HfNbCoSi2 (space group C2/m)
functional: BEEF-vdW
electronic density of states near the Fermi level (within about 0.4 eV): 0.614 states/eV per atom

MgCu4Zn3 (space group P4/mmm), In(Zn) (site 3 of 3), 1-in-12 replacement
functional: DFT-PBEsol
electronic density of states near the Fermi level (within about 0.4 eV): 0.256 states/eV per atom

CaY2Cu (space group P4/mmm)
functional: DFT (LDA)
electronic density of states near the Fermi level (within about 0.4 eV): 1.311 states/eV per atom

V6Ge2P (space group P31m), neutral Va(V) (13-fold site), calculated in a cell of 27 atoms
functional: DFT-r2SCAN
electronic density of states near the Fermi level (within about 0.4 eV): 0.846 states/eV per atom

Mo2Si (space group I4/mcm), Ta(Mo), 1-in-16 replacement
functional: DFT-r2SCAN
electronic density of states near the Fermi level (within about 0.4 eV): 0.680 states/eV per atom

La2NiAgZn (space group P21/m)
functional: vdW-DF2
electronic density of states near the Fermi level (within about 0.4 eV): 0.832 states/eV per atom

Ba4SrGaAl5 (space group P-6m2), neutral Vac(Al) (3-fold site), calculated in a cell of 33 atoms
functional: DFT-PBEsol
electronic density of states near the Fermi level (within about 0.4 eV): 0.695 states/eV per atom

Ti8C3N5 (space group P-1), neutral N-on-C antisite (site 2 of 2), 32-atom cell
functional: HISS
electronic density of states near the Fermi level (within about 0.4 eV): 0.270 states/eV per atom

La2Ni4Sb2CN (space group C2/m)
functional: HSE03
electronic density of states near the Fermi level (within about 0.4 eV): 0.445 states/eV per atom
excess enthalpy over a mechanical mixture of Cmcm LaNi2SbN and Cmcm LaNi2SbC: -1.776 meV per atom

Ca2Pt4ZnSn3 (space group P-4m2), neutral Zn(i), calculated in a cell of 30 atoms
functional: SG4
electronic density of states near the Fermi level (within about 0.4 eV): 0.457 states/eV per atom

ZrTa2SiC4 (space group P3m1)
functional: DFT-r2SCAN
electronic density of states near the Fermi level (within about 0.4 eV): 0.432 states/eV per atom

CaCuPtGe2 (space group I-4m2)
functional: rev-vdW-DF2
electronic density of states near the Fermi level (within about 0.4 eV): 0.444 states/eV per atom

Pd9AgBi2 (space group P4/mmm), Au substituting for Pd (site 2 of 4), 1 in 18
functional: DFT-HSE06
electronic density of states near the Fermi level (within about 0.4 eV): 0.320 states/eV per atom

IrRh2Al8 (space group P1), neutral Rh(Al) (site 8 of 8), calculated in a cell of 33 atoms
functional: DFT-PBEsol
electronic density of states near the Fermi level (within about 0.4 eV): 0.377 states/eV per atom

Y2Cu3Si (space group Pmm2), In(Si), 1-in-4 replacement
functional: DFT-HSE06
electronic density of states near the Fermi level (within about 0.4 eV): 0.445 states/eV per atom

Ta2Nb3Ru5 (space group P2/m), neutral Ta vacancy, 30-atom cell
functional: DFT (LDA)
electronic density of states near the Fermi level (within about 0.4 eV): 0.728 states/eV per atom

MgPd5Zn2 (space group I4/mmm)
functional: DFT-HSE06
electronic density of states near the Fermi level (within about 0.4 eV): 0.164 states/eV per atom

HfNbPtS6 (space group P3m1)
functional: r²SCAN+D3(BJ)-ATM+SOC
electronic density of states near the Fermi level (within about 0.4 eV): 0.234 states/eV per atom

PtPdAgGa (space group P4mm), Zn(Pt), doped with 10% zinc
functional: DFT-PBEsol
electronic density of states near the Fermi level (within about 0.4 eV): 0.298 states/eV per atom

Ti7TaC4 (space group R3m)
functional: TM
electronic density of states near the Fermi level (within about 0.4 eV): 0.574 states/eV per atom

Hf4Zr3C2N5 (space group I4mm), P(N) (site 5 of 5), doped with 10% phosphorus
functional: DFT-PBEsol
electronic density of states near the Fermi level (within about 0.4 eV): 0.276 states/eV per atom

Ti2ZrRh3 (space group P4/mmm)
functional: HSE12
electronic density of states near the Fermi level (within about 0.4 eV): 0.506 states/eV per atom

Hf4NbC5 (space group C2/m)
functional: r²SCAN+SOC
electronic density of states near the Fermi level (within about 0.4 eV): 0.198 states/eV per atom

Ni6Sn7Bi (space group Pm)
functional: TM
electronic density of states near the Fermi level (within about 0.4 eV): 0.441 states/eV per atom